- non-crystalline SiO2 with 4.1 surface OH groups per square nanometer, reaction O-H* + MoO2Cl2 → O-MoO2Cl* + HCl at a full inhibitor layer of phenol (bound by phenol + OH* → C6H5O* + H2O; 4.1 per nm²), less one molecule per cell,, 1.45 nm² surface unit cell, gas-phase pressure of 10 Pa: transition-state theory on optB88-vdW//r2SCAN+rVV10 (remark: not checked against measurements; one patch of a glass that a learned potential made; the slab has a lower form; with estimated vibrations) Arrhenius E_a of the reaction from the adsorbed state at 400 °C 1.41 eV, log10 of the rate constant from the adsorbed state in s⁻¹ at 400 °C 1.1, log10 k_r (reverse reaction, k_r in s⁻¹) at 400 °C 11.6, lg of the reactive collision probability at the surface at 400 °C -11.5
- bare amorphous Al2O3, reaction Ru(dmbd)(CO)3 → RuC9H10O3* (in which its C bonds to the surface's O; Ru(dmbd)(CO)3 = tricarbonyl(2,3-dimethylbutadiene)ruthenium), 1.11 nm² cell, gas at 10 Pa: transition-state theory on rev-vdW-DF2//r2SCAN+rVV10 (remark: this method missed its lab check on sticking probabilities; one patch of a glass that a learned potential made) Arrhenius E_a of the reaction from the adsorbed state at 250 °C 0.47 eV, log10 of the rate constant from the adsorbed state in s⁻¹ at 250 °C 8.5, log10 k_r (reverse reaction, k_r in s⁻¹) at 250 °C 8.8, log10 of the forward rate per site in s⁻¹ at 250 °C, ignoring the reverse reaction 2.4
- bare TiN(100), reaction NiCp2 → Ni(C5H5)* + C5H5* (NiCp2 = bis(cyclopentadienyl)nickel), 1.16 nm² cell, gas at 10 Pa: transition-state theory on optB88-vdW//r2SCAN+rVV10 (remark: r2SCAN+rVV10 missed its lab check on sticking probabilities; from a constrained structure, not a true saddle; the adsorbed molecule has a nearly broken bond; with estimated vibrations) Arrhenius E_a of the reaction from the adsorbed state at 250 °C 0.49 eV, log10 of the rate constant from the adsorbed state in s⁻¹ at 250 °C 8.4
- aminated monoclinic HfO2(001) surface with 3.8 NH2 and 3.8 OH groups per nm² (all in bridging sites), reaction N-H* + MoO2Cl2 → N-MoO2Cl* + HCl at a full inhibitor layer of aniline (bound by aniline + NH2* → C6H6N* + NH3; 3.8 per nm²), less one molecule per cell,, 1.06 nm² surface unit cell, gas-phase pressure of 10 Pa: transition-state theory on optB88-vdW//r2SCAN+rVV10 (remark: not checked against measurements; an unconfirmed saddle; the slab has a lower form; with estimated vibrations) Arrhenius E_a of the reaction from the adsorbed state at 400 °C 0.92 eV, log10 of the rate constant from the adsorbed state in s⁻¹ at 400 °C 6.3, log10 k_r (reverse reaction, k_r in s⁻¹) at 400 °C 9.0, lg of the reactive collision probability at the surface at 400 °C -2.1
- pristine Ru(0001), reaction Ru(EtCp)2 → C14H17Ru* + H* (by C-H scission; Ru(EtCp)2 = bis(ethylcyclopentadienyl)ruthenium) at a full inhibitor layer of butylsilane (bound by SiH3(nBu) → SiC4H10* + H2; 6.3 per nm²), 1.57 nm² surface unit cell, gas-phase pressure of 10 Pa: transition-state theory on rev-vdW-DF2//r2SCAN+rVV10 (remark: not checked against measurements; a surface atom is drawn up, over an unknown barrier; from a constrained structure, not a true saddle; the reference layer relaxed to a lower form; with estimated vibrations) Arrhenius E_a of the reaction from the adsorbed state at 250 °C 6.45 eV, log10 of the rate constant from the adsorbed state in s⁻¹ at 250 °C -49.3, lg of the reactive collision probability at the surface at 250 °C -62.6
- pristine W(110), reaction AlEt3 → C6H14Al* + H* (by C-H scission; AlEt3 = triethylaluminium) at a full inhibitor layer of butanethiol (bound by BuSH → C4H9S* + ½ H2; 6.1 per nm²), less one molecule per cell,, 1.48 nm² surface unit cell, gas-phase pressure of 10 Pa: transition-state theory on rev-vdW-DF2//r2SCAN+rVV10 (remark: not checked against measurements; from a constrained structure, not a true saddle; its electronic state is in doubt; the inhibitors move aside, over an unknown barrier; the reference layer relaxed to a lower form; the top may be a constrained point on the way into the layer; with estimated vibrations) Arrhenius E_a of the reaction from the adsorbed state at 250 °C 1.23 eV, log10 of the rate constant from the adsorbed state in s⁻¹ at 250 °C -1.7
- bare Cu(111), reaction Ta(NtBu)(NMe2)3 → C10H26N4Ta* + H* (by C-H scission; Ta(NtBu)(NMe2)3 = (tert-butylimido)tris(dimethylamido)tantalum) at a full inhibitor layer of butanethiol (bound by BuSH → C4H9S* + ½ H2; 6.1 per nm²), less one molecule per cell,, 1.48 nm² cell, gas at 10 Pa: transition-state theory on rev-vdW-DF2//r2SCAN+rVV10 (remark: not checked against measurements; a surface atom is drawn up, over an unknown barrier; an unconfirmed saddle; its electronic state is in doubt; with estimated vibrations) Arrhenius E_a of the reaction from the adsorbed state at 250 °C 2.70 eV, log10 of the rate constant from the adsorbed state in s⁻¹ at 250 °C -14.9, lg of the reactive collision probability at the surface at 250 °C -30.1